Calculated properties

compound	symmetry	system	theory	result	experiment
monoclinic Li₄H₃O₃Br	P2₁/m, no. 11	-	GGA-PBE	unit-cell edge length a 5.458 angstrom; length of lattice vector b 7.628 angstrom; lattice constant c 6.556 angstrom; crystal density 1.935 g/cm³; mean nearest-neighbor separation 1.475 angstrom; lattice parameter β (conventional cell) 93.93 °	Li4H3O3Br (phase not stated): density 1.85 g/cm³ (solid close to peritectic temperature (289 C))
tetragonal TiSb₂ (titanium diantimonide)	I4/mcm, no. 140	(101) slab, t_film = 10.8 Å	LDA	electron work function 4.32 eV	-
monoclinic YTaO₄ (yttrium orthotantalate)	P2₁, no. 4	(001) slab, t_film = 15.9 Å	GGA-PBEsol	electron affinity (EA) 1.03 eV	-
rhombohedral SnSi₃	R3m, no. 160	antimony atom occupying a silicon lattice site (SbSi) (next to 3 Si and 1 Sn), 1-in-21 replacement	GGA-PBEsol	unit-cell edge length a 4.071 angstrom; lattice constant c 19.89 angstrom; mean distance between the dopant and its 4 nearest neighbours 2.708 angstrom; change in cell volume per atom 1.905 %	-